DFT results

1. electron-induced heterolytic dissociation LaCl3(AsH3) → LaCl3⁻ + AsH3⁺ in the gas phase: PBE0-D3(BJ)//ωB97X-D3(BJ) (remark: not checked against measurements) thermodynamic threshold energy at 0 K 8.83 eV
2. gas-phase electron-impact dissociative ionization BiF + e⁻ → Bi⁺ + F + 2e⁻: ωB97M-V//ωB97X-D3(BJ) (remark: not checked against measurements; an atom's spin-orbit lowering may be too small) thermodynamic threshold energy at 0 K 11.18 eV
3. Zn-doped monoclinic Hf0.5Zr0.5O2 (P21/c) with Zn on 3.12% of cation sites and charge-compensating vacancies on 1.56% of O sites, polar-phase (001) in-plane lattice, ε_∥ = -2%, this phase in its lowest-energy epitaxial orientation, single quasirandom Zr16Hf15ZnO63 supercell: r2SCAN+rVV10 (remark: not checked against measurements) mean static dielectric constant at fixed strain 17.5, static relative permittivity perpendicular to the film plane, strain held fixed, long axis along the normal and twofold axis lying in the plane 15.2, mean high-frequency relative permittivity 4.73, smallest principal component of the clamped static dielectric tensor 14.9, intermediate principal static dielectric constant (strain-clamped) 18.4, largest principal static ε_r at constant strain 19.3
4. [Pt(CH3N5)(OH)(H2O)2]⁺(aq), square planar, singlet, ligand bound by 1 ring N, protonated at ring N; ligand, in any protonation state: 5-aminotetrazolate: ωB97M-V/SMD//B3LYP-D4 with no outer waters HOMO level -9.314 eV, energy of the lowest unoccupied molecular orbital (which may be diffuse) 0.584 eV, continuum solvation energy -295.0 kJ/mol, magnitude of the dipole moment with the center of mass as origin 1.78 D
5. dissociative attachment process e + SnH2(AsH3) → H + SnH(AsH3)⁻ in the gas phase: CCSD(T)//ωB97X-D3(BJ) (remark: not checked against measurements) thermodynamic threshold energy at 0 K 1.80 eV
6. free pair of neutral rubidium and bismuth atoms, head-on impact, CM-frame energies, lowest electronic state obtained: scalar-relativistic ωB97M-V (remark: not checked against measurements) r_min at 300 eV 0.992 angstrom, r_min at 1000 eV 0.733 angstrom, r_min at 3000 eV 0.530 angstrom
7. splitting of chemisorbed PH3 into adsorbed PH2 and a hydrogen adatom on Si-terminated NiSi2(111): rev-vdW-DF2 (remark: this method missed its lab check) transition-state energy relative to the adsorbed reactant 0.31 eV, TS energy vs. gas-phase reactant -0.07 eV
8. amorphous Si3N4 with 4.3 NH2 and 4.3 NH per nm², reaction MoO2Br2 → MoO2Br2* (in which the surface's Si-N bond parts), 1.16 nm² cell, gas at 10 Pa: transition-state theory on optB88-vdW//r2SCAN+rVV10 (remark: r2SCAN+rVV10 missed its lab check on sticking probabilities; its edge-sharing tetrahedra may be unusually reactive; one patch of a glass that a learned potential made; the product can fall back, so it assumes a further step that takes 1 s; the slab has a lower form; with estimated vibrations) log10 of net reaction events per site per second at 150 °C, disregarding competing reactions -0.3, log10 of net reaction events per site per second at 250 °C, disregarding competing reactions 0.7, log10 of net reaction events per site per second at 350 °C, disregarding competing reactions -1.5, log10 of net reaction events per site per second at 450 °C, disregarding competing reactions -3.1